Computed values

Formula; Symmetry; Case; Theory; Remark; Ionization energy [eV]
ScOI; -; Br_I defect (2-fold site) in a sheet, x_Br = 25%; optB88-vdW; doubtful; 6.12
K₂PdF₃Br(0 1 0) surface; Amm2; slab thickness = 9.9 Å; GAM; -; 5.09
Mg₂MnCl₆; -; neutral Mg_Cl defect (next to 2 Mg and 1 Mn) in a sheet, supercell of 27 atoms; DFT (LDA); doubtful; 4.74
ordered In₀.₅Ga₀.₅Sb(1 1 0) surface; Pmc2₁; slab thickness = 15.4 Å; DFT-r2SCAN; -; 4.66
PdF4; -; (100) film, about 12 Å thick, with Cl for the outermost F; DFT-PBEsol; -; 7.87
ordered Mg₀.₅Cd₀.₅S(11-20) surface; R3m; slab thickness = 8.1 Å; DFT-HSE06; -; 6.78
MgIn₂Po₄(1 0 1) surface; I-42m; slab thickness = 5.7 Å; DFT-HSE06; -; 5.59
AlB₃As₄(11-20) surface; R3m; slab thickness = 8.7 Å; SG4; -; 4.84
Ta₃O₇F(0 1 0) surface; Cmmm; slab thickness = 16.0 Å; DFT-HSE06; -; 6.55
Sb₂S₂Te; R3m; sheet, number of layers: 1; r2SCAN+D3(BJ); doubtful; 5.09
CoCl₃; -; sheet; DFT-PBEsol; -; 6.41
KAuC₂(1 1 0) surface; P4/mmm; slab thickness = 6.0 Å; HSE12; -; 5.86